## Ga$_{4}$Te$_{3}$Se (space group P$\bar{6}$m2)
PBE+D3 results
remark: doubtful: it includes the strain energy of another functional's geometry
formation energy per atom: -0.40 eV per atom

## InB$_{5}$N$_{4}$Sb$_{2}$ (space group Cm)
rev-vdW-DF2 results
remark: doubtful: the cells may differ in a second way, such as a distortion that only some of them made, so their differences needn't come from the stated change
formation energy per atom: -0.06 eV per atom

## MnAu$_{3}$B$_{2}$C$_{2}$ (space group P$\bar{6}$m2)
GGA-PBE results
remark: doubtful: it includes the strain energy of another functional's geometry
formation energy per atom: 1.05 eV per atom

## ZrSi$_{5}$C$_{5}$Sn (space group P3m1)
rSCAN results
remark: doubtful: it includes the strain energy of another functional's geometry
formation energy per atom: 0.09 eV per atom

## CoRu2 (space group P-3m1)
GGA-PBEsol results
formation energy per atom: 0.19 eV per atom

## KAu3S2 (space group C2/m)
optB88-vdW results
remark: doubtful: it includes the strain energy of another functional's geometry
formation energy per atom: -0.37 eV per atom

## LaYO3 (space group P3m1)
MS2 results
remark: doubtful: it includes the strain energy of another functional's geometry
formation energy per atom: -3.52 eV per atom

## Ta$_{3}$Nb$_{2}$C$_{5}$ (space group R$\bar{3}$m)
RPBE results
remark: doubtful: it includes the strain energy of another functional's geometry
formation energy per atom: -0.65 eV per atom